{"compound": "rhombohedral graphite (C)", "space_group": "R-3m, rhombohedral", "method": "r²SCAN+rVV10", "reflectivity at 589 nm [%]": 27.32, "n at 589 nm": 2.527, "Im(ñ) at 589 nm": 1.212, "n at 193 nm": 0.837, "Im(ñ) at 193 nm": 0.632, "experiment": "C (diamond, Fd-3m): refractive index = 2.4 (optical)"}
{"compound": "Pb3S2Te4Zn3", "space_group": "P4mm, tetragonal", "system": "keeping the Pb3Cd3S2Te4 lattice", "method": "PBEsol", "reflectivity at 589 nm [%]": 56.69, "n at 589 nm": 4.180, "Im(ñ) at 589 nm": 3.431, "n at 193 nm": 1.201, "Im(ñ) at 193 nm": 1.902}
{"compound": "LaCuCoP2", "space_group": "I-4m2", "method": "LDA", "reflectivity at 589 nm [%]": 43.68, "n at 589 nm": 2.820, "Im(ñ) at 589 nm": 2.331, "n at 193 nm": 1.961, "Im(ñ) at 193 nm": 2.137}
{"compound": "VMo3", "space_group": "Fm-3m", "system": "at 5 GPa", "method": "LDA", "reflectivity at 589 nm [%]": 61.98, "n at 589 nm": 4.021, "Im(ñ) at 589 nm": 4.134, "n at 193 nm": 0.709, "Im(ñ) at 193 nm": 3.050}
{"compound": "Co5Ru4", "space_group": "I4/mmm, tetragonal", "system": "keeping the Co5Pt4 lattice", "method": "r2SCAN", "reflectivity at 589 nm [%]": 66.59, "n at 589 nm": 3.342, "Im(ñ) at 589 nm": 4.600, "n at 193 nm": 0.851, "Im(ñ) at 193 nm": 2.038}
{"compound": "4H-Ge", "space_group": "P6_3/mmc, hexagonal", "system": "under +4.5% shear between [11-20] and [1-100]", "method": "AM05", "remark": "doubtful: the k-mesh, or the interpolation on it, may be too coarse", "reflectivity at 589 nm [%]": 48.77, "n at 589 nm": 4.922, "experiment": "unstrained Ge (Fd-3m): refractive index = 4 (rounded)"}
{"compound": "AuCu3", "space_group": "Pmm2, orthorhombic", "method": "LDA", "reflectivity at 589 nm [%]": 71.00, "n at 589 nm": 1.482, "Im(ñ) at 589 nm": 3.779, "n at 193 nm": 1.097, "Im(ñ) at 193 nm": 1.483}
{"compound": "CrRh2Pb", "space_group": "I4/mmm", "system": "-1% biaxial strain in the (001) plane", "method": "PBEsol", "reflectivity at 589 nm [%]": 65.25, "n at 589 nm": 4.010, "Im(ñ) at 589 nm": 4.590, "n at 193 nm": 1.584, "Im(ñ) at 193 nm": 1.952}